{"compound": "magnesia", "system": "Zr-on-Mg substitution (Zr(Mg)), charge +1, spin 1/2, about D4h symmetry, nucleus: Mg with 6 O at 2.07 to 2.14 Å, 3.02 Å from the atom with the most spin, mean of 4 alike", "method": "HSE06", "remark": "the isotropic part lacks core polarization", "²⁵Mg HFC principal component Aii (smallest in magnitude) [MHz]": 0.31, "principal value of A(²⁵Mg) with the second-largest magnitude [MHz]": 0.82, "principal value of A(²⁵Mg) with the greatest magnitude [MHz]": 0.83}
{"compound": "h-boron nitride", "system": "Si-on-B substitution paired with a Mg-on-B substitution (Si(B)–Mg(B)), at the measured lattice, charge +1, spin 1/2, about C1 symmetry, nucleus: Mg with 4 N at 1.92 to 2.19 Å, part of the defect, 2.0 Å from the atom with the most spin", "method": "HSE06", "remark": "the isotropic part lacks core polarization", "²⁵Mg HFC principal component Aii (smallest in magnitude) [MHz]": 5.32, "principal value of A(²⁵Mg) with the second-largest magnitude [MHz]": 7.51, "principal value of A(²⁵Mg) with the greatest magnitude [MHz]": 7.86}